{"formula": "gas-phase EI fragmentation FeCl2(CO)2 + e⁻ → [FeCl(CO)2]⁺ + Cl + 2e⁻", "xc": "r²SCAN-D4//ωB97X-D3(BJ)", "remark": "not checked against measurements", "thermochemical threshold energy at 0 K [eV]": 11.36}
{"formula": "bare Ru(0001) slab", "case": "tetrakis(dimethylamido)hafnium adsorbed on a full inhibitor layer of butanal (bound by butanal → C4H7O* + ½ H2; 3.8 per nm²), 1.57 nm² surface unit cell, gas-phase pressure of 10 Pa", "xc": "transition-state theory on optB88-vdW//r²SCAN+rVV10", "remark": "not checked against measurements; with estimated vibrations", "log10 of the equilibrium fractional coverage by the intact molecule, ignoring reactions (250 °C)": -7.1}
{"formula": "the aqueous cleavage of the In-O bond of In(OH)2(H2O)-OSn(OH)3 (a cluster model of an oxide of In, Ga, Zn or Sn, such as IGZO or ITO) by HF with H3O⁺", "case": "3 further explicit waters, etchant at 1 mol/L, its parts already together, a path on which the metal first binds the new group", "xc": "r²SCAN-D4/SMD//B3LYP-D4", "remark": "this method missed its lab check; the change with temperature is unreliable; the metal has fewer neighbors than in many solids, so may react far more easily than its film; the metal may hold too few waters; ωB97M-V's barriers on metals are below measured ones; forms with a further bridge, which can be much lower, were left out", "log10 of the Eyring rate per bond in s⁻¹ (80 °C, 1 mol/L of preassociated etchant)": 5.2}
{"formula": "gas-phase reaction WF6 + SiH(OSiH3)3 → WHF5 + SiF(OSiH3)3", "case": "second reactant: a molecular model of a hydride; surface modeled: silica", "xc": "PW6B95-D3(BJ)//ωB97X-D3(BJ)", "remark": "not checked against measurements", "reaction enthalpy at 298 K [kJ/mol]": 16.2}
{"formula": "reaction Al(EtCp)I2* → AlI2* + (EtCp)* on Al/Co-terminated CoAl(110)", "xc": "rev-vdW-DF2", "remark": "the program warned about an electronic state; the barrier may be far too high, as the path may not begin at the reactant's lowest pose", "Al-C distance in the transition state (breaking bond) [Å]": 3.25, "magnitude of the transition state's imaginary frequency (rigid slab) [cm-1]": 38, "net Bader charge on the adsorbate in the transition state [e]": -1.17, "zero-point correction to the forward barrier [eV]": -0.02}
{"formula": "dissociation step *CNC(CH2)NC → *CH2CNC + *CN on the (0001) facet of Co", "xc": "rev-vdW-DF2", "remark": "not checked against measurements", "reaction energy (each species adsorbed separately) [eV]": 0.28}
{"formula": "InGaZnO4 quenched into the amorphous state at 270 K ps⁻¹", "case": "Ga atom (bonded to 4 O; 2.69 Å from the defect) at an O vacancy holding one H (charge -1; as H on metal; the missing O was bonded to 1 In, 1 Ga and 1 Zn; nearest metals Zn at 1.6 Å, In at 2.0 Å, Ga at 2.5 Å, Zn at 3.1 Å and Zn at 3.5 Å)", "xc": "DFT (r2SCAN)", "remark": "such values missed their lab check; a learned potential made the glass; it may ionize in a larger cell; metals trap two of the electrons, and in HSE06 such forms are almost never as stable as charge +1; includes a lasting rearrangement of the glass", "quadrupole coupling C_Q of ⁷¹Ga [MHz]": -15.8, "field-gradient asymmetry η": 0.83}
{"formula": "AlN", "sg": "F-43m", "case": "shifted antiphase boundary on (110), after sliding sideways from the ideal structure", "xc": "PBEsol on r²SCAN geometries", "remark": "not checked against measurements", "fault energy [mJ/m²]": 1119}
{"formula": "α-cristobalite SiO2(101) with 4.9 single silanols per nm²", "case": "reaction O-TaCl4* + SiH4 → O-TaHCl3* + SiH3Cl (ligand swap with a co-reactant; following O-H* + TaCl5 → O-TaCl4* + HCl; the grafted Ta is bonded to one O and one OH of the surface), 1.63 nm² cell", "xc": "HSE06-D3(BJ)//r²SCAN+rVV10", "remark": "not checked against measurements", "activation barrier (from the adsorbed state) [eV]": 0.97, "transition-state energy (relative to the separated reactants) [eV]": 0.61, "reverse barrier (from the adsorbed products) [eV]": 0.51, "overall barrier (largest rise from any state to a later one, desorption included) [eV]": 0.97}
{"formula": "the reaction H2* → 2 H* on Ni/Si-terminated NiSi(111)", "xc": "harmonic transition-state theory on RPBE//rev-vdW-DF2", "log10 of the forward rate constant in s⁻¹ (200 °C)": 6.8, "log10 of the forward rate constant in s⁻¹ (300 °C)": 7.2, "log10 of the forward rate constant in s⁻¹ (400 °C)": 7.5, "log10 of the backward rate constant in s⁻¹ (300 °C, per site at unit coverages)": 1.8, "log10 of the reaction probability per collision from the gas (300 °C)": -4.4}
{"formula": "bare m-HfO2(-111) surface", "case": "Cl atom (in ClMoO2; bonded to Mo) of the adsorbed product of the step MoO2Cl2 → MoO2Cl* + Cl*, coverage 0.76 × 10¹⁴ cm⁻²", "xc": "r²SCAN+rVV10", "remark": "the product may have lower forms", "bond length Cl-Mo [Å]": 2.25, "height above the adsorbate-free surface's top heavy atom [Å]": 3.1}
{"formula": "MgSiO3 glass", "case": "one H2 molecule", "xc": "r²SCAN+rVV10", "remark": "not checked against measurements; a learned potential made the glass", "solution energy at the lowest site (from the free gas, negative if bound, median over 5 cells) [eV]": -0.14, "solution energy at the lowest site with zero-point energy (from the free gas, negative if bound, median over 5 cells) [eV]": 0.00}
{"formula": "the transition state of the gas-phase reaction Si(CH3)2(N(CH3)2)2 + Si(OH)(NH2)3 → Si(CH3)2(N(CH3)2)(OSi(NH2)3) + HN(CH3)2", "case": "singlet path; second reactant: a molecular model of a silanol on nitride; surface modeled: silicon nitride", "xc": "ωB97X-D3(BJ)", "magnitude of the imaginary frequency [cm-1]": 144, "total Hirshfeld charge on the first reactant's atoms [e]": 0.31}
{"formula": "PCl2 + Br⁻ channel of DEA to gaseous PCl2Br", "xc": "PBE0-D3(BJ)//ωB97X-D3(BJ)", "remark": "not checked against measurements", "thermochemical threshold energy at 0 K [eV]": -0.65}
{"formula": "SiC", "sg": "F-43m", "case": "non-dissociated 60° dislocation, Burgers vector 1/2⟨110⟩, line along ⟨110⟩, glide plane (111), core structure: Si core: glide set, with a 5/7 ring and its core atoms paired along the line; C core: glide set, with a 5/7 ring and a single period, dipole array with cores 15 Å apart", "xc": "dielectric-dependent r²SCAN hybrid on r²SCAN geometries", "remark": "not checked against measurements", "line energy (core and elastic parts, mean of the C and Si cores) [eV/Å]": 2.514}
{"formula": "monoclinic (P21/c) ZrO2 with La on 3.12% of the cation sites and Nb on 3.12% of the cation sites", "case": "stress-free, one quasi-random Zr30LaNbO64 cell", "xc": "DFT (r2SCAN)", "remark": "not checked against measurements", "shortest edge of the pseudocubic cell [Å]": 5.168, "middle edge of the pseudocubic cell [Å]": 5.240, "longest edge of the pseudocubic cell [Å]": 5.337}
{"formula": "CH3C(CH3)NH* → CH3C(CH3)N* + H* on Co/Si-terminated CoSi(100)", "xc": "r²SCAN+rVV10//rev-vdW-DF2", "remark": "not checked against measurements; the slab's lower magnetic state isn't used", "reaction energy (each species adsorbed separately) [eV]": 0.20}
{"formula": "the gas-phase dissociation SiF3(OSiMe3) → SiF2(OSiMe3) + F", "xc": "r²SCAN-D4//ωB97X-D3(BJ)", "remark": "not checked against measurements", "bond dissociation energy at 0 K [eV]": 6.89}
{"formula": "bare RuAl(110)", "case": "C atom (bonded to 3 H and Ga) of intact adsorbed GaMe3, coverage 1.00 per nm²", "xc": "RPBE ΔSCF on r²SCAN+rVV10 geometries", "remark": "its lab check passed, but had no case like this; at best metastable, as a reacted form is lower", "core-level C 1s binding energy (from the Fermi level, calibrated to one measured line) [eV]": 283.29}
{"formula": "non-crystalline In–Ga–Zn oxide with [In]:[Ga]:[Zn] = 1:3:6", "case": "In atom (bonded to 5 O; 3.81 Å from the defect) at interstitial H (charge +1; as a hydroxyl; nearest metals Zn at 2.4 Å, Ga at 2.4 Å, Ga at 2.5 Å, Ga at 2.5 Å and Zn at 2.6 Å)", "xc": "DFT (r2SCAN)", "remark": "such values missed their lab check, which had only other elements; a learned potential made the glass; includes a lasting rearrangement of the glass", "quadrupole coupling C_Q of ¹¹⁵In [MHz]": 167, "field-gradient asymmetry η": 0.81}
{"formula": "surface step H2* + Br* → HBr* + H* over Al-terminated Al3Ta(110)", "xc": "RPBE//rev-vdW-DF2", "activation barrier from the separately adsorbed reactants [eV]": 1.60}
{"formula": "Rh(acac)3 adsorbed on Rh(111) precovered with 5.7 CO per nm²", "case": "1.57 nm² cell, acac: acetylacetonate", "xc": "rev-vdW-DF2", "remark": "this method missed its lab check on clean surfaces", "adsorption energy (negative if bound) [eV]": -2.45, "change in adsorption energy from the clean surface (positive if weaker) [eV]": -0.01}
{"formula": "gas-phase dissociation Cu(O2CH)2⁻ (rearranged) → Cu(O2CH)⁻ (rearranged) + O2CH", "xc": "ωB97M-V//ωB97X-D3(BJ)", "remark": "not checked against measurements; the double hybrid and the other functionals disagree", "dissociation energy at 0 K [eV]": 5.26}
{"formula": "silicon-rich hydrogenated amorphous silicon nitride (SiN:H) with 13% H (modelled as Si52N56H16)", "case": "reaction Si-Si + HF → Si-F + H-Si of one molecule with one Si-Si bond, at one 2.34 Å bond picked as typical, with the attacked Si bonded to 3 N and 1 Si, and the leaving Si to 3 N and 1 Si at angles of 94°, 101° and 129° to the bond", "xc": "r²SCAN+rVV10", "remark": "the glass is a bond-switching model; other bonds change too", "zero-point correction to the reaction energy (from the free gas and the empty glass) [eV]": 0.09}
{"formula": "LiRhGa2", "sg": "Fm-3m", "xc": "r²SCAN + SOC", "remark": "not checked against measurements", "product ρλ of resistivity and mean free path (constant mean free path) [×10⁻¹⁶ Ω m²]": 8.27}
{"formula": "alpha-Al2O3", "case": "Re substitutional on Al, defect charge +1, spin magnetic moment 3 μB", "xc": "PBEsol (partly with r²SCAN force constants) + T-matrix", "remark": "not checked against measurements; the defect's scattering is probably a little low; a weak resonance can come from the cell's size; leaves out scattering by the defect's spin or reorientation", "resonant phonon-scattering frequency [THz]": 4.0}
{"formula": "electron-induced heterolytic cleavage AsO2Br → AsO2⁺ + Br⁻ in the gas phase", "xc": "B2GP-PLYP-D3(BJ)//ωB97X-D3(BJ)", "remark": "not checked against measurements", "thermochemical threshold energy at 0 K [eV]": 9.58}
{"formula": "gas-phase EI fragmentation NF2Br + e⁻ → [NF2]⁺ + Br + 2e⁻", "xc": "CCSD(T)//ωB97X-D3(BJ)", "remark": "not checked against measurements", "thermochemical threshold energy at 0 K [eV]": 12.58}
{"formula": "Al2Ca", "sg": "Fd-3m", "case": "Ca-site vacancy", "xc": "LAK + defect scattering theory", "remark": "not checked against measurements", "residual resistivity in the dilute limit [μΩ cm per at.%]": 5.07}
{"formula": "p(2×2)-reconstructed Si(100) slab (initially adsorbate-free, tilted dimers) with F added at a surface density of 13.5 nm⁻²", "case": "recoil ejection of SiF3 from the surface, outward momentum normal to the surface imparted to the entire SiF3 moiety, attached via 1 Si–Si bond with its Si lying 1.24 Å beneath the topmost atom, 1.18 nm² simulation cell, 0 K", "xc": "r²SCAN molecular dynamics", "remark": "not checked against measurements", "outward kinetic energy left to the SiF3 once it has escaped (estimated after a recoil of 4.865 eV) [eV]": 0.15}
{"formula": "surface reaction BCl3_ads → BCl2_ads + Cl_ads on single-crystal Mo(111)", "xc": "RPBE//rev-vdW-DF2", "remark": "not checked against measurements", "reaction energy (each species adsorbed separately) [eV]": -0.47}
{"formula": "gas-phase dissociation Al(nPr)Cl⁻ → AlCl + nPr⁻", "xc": "ωB97M-V//ωB97X-D3(BJ)", "remark": "not checked against measurements", "dissociation energy at 0 K [eV]": 2.80}